DFT results

ωB97M-V/SMD//B3LYP-D4 gives NH₃-assisted hydrolysis of the Si–N bond in the silicon nitride cluster model Si(OH)₂F-NHSiH₃ in aqueous solution (associative pathway, 3 additional explicit waters, etchant concentration 1 mol/L) (remark: this method missed its lab check) an electronic energy of the product complex relative to the separated reactants of -82.5 kJ/mol.
harmonic transition-state theory on rev-vdW-DF2 predicts that the reaction SiHCl3* → SiHCl2* + Cl* on Si-terminated TaSi2(10-12) precovered with 7.9 Br per nm² (1.53 nm² cell) (remark: this method missed its lab check on clean surfaces' barriers; the surface itself rearranges; the layer has a lower arrangement that the search missed; the layer rearranges into a higher form than its reference, and a lower one may exist; may include a further rebuilding of the surface; only an estimate, as no saddle converged) has a log10 of the forward rate constant in s⁻¹ (200 °C) of -14.6, a log10 of the forward rate constant in s⁻¹ (300 °C) of -10.0 and a log10 of the forward rate constant in s⁻¹ (400 °C) of -6.8.
r2SCAN+rVV10 gives the band of the antisymmetric Hf-O stretch of O bonded to three Hf (the 2nd highest in wavenumber of 3 such; one mode per cell) at the reacting site after the step O-H* + O-HfCl3* → (O)2HfCl2* + HCl (earlier: HfCl4 binds at O-H and loses Cl as HCl; one surface proton had also moved) on hydroxylated (001) surface of monoclinic HfO₂ with 7.6 bridging OH groups per nm² (computational cell 1.1 nm² in area) (remark: not checked against measurements; the product may have lower forms) an infrared intensity (per cell, field normal to the surface) of 0.1 km/mol.
DFT-r2SCAN gives Mn on Ga's site next to interstitial Be in wurtzite GaN (P63mc) (charge +2, Cs symmetry, local vibrational mode: the highest of 7) a harmonic wavenumber of 873 cm-1 and a harmonic wavenumber (¹⁵N in place of ¹⁴N at an N 1.64 Å from the defect's Be) of 868 cm-1.